Computed values

pristine Cu(111), (cyclopentadienyl)tris(dimethylamido)hafnium adsorbed on a full inhibitor layer of (dimethylamino)dimethyl(octyl)silane (bound by SiMe2(nOct)(NMe2) → SiC12H28N* + ½ H2; 1.3 per nm²), less one molecule per cell,, 1.48 nm² of surface per supercell
functional: r²SCAN+rVV10
d_min(H_molecule–Cu_surface): 2.23 Å
height of the precursor Hf atom above the topmost heavy atom of the undisturbed layer: -0.4 Å
net Bader charge of the adsorbed molecule: -0.03 e